crystal  space group  system  functional  computed minimum direct band gap [eV]  lab value
anatase-type SnO2  I41/amd  -4.5% biaxial strain in the (100) plane  HSE06@PBE  4.327  SnO2 (P42/mnm): band gap = 3.5 eV (n-type electrode)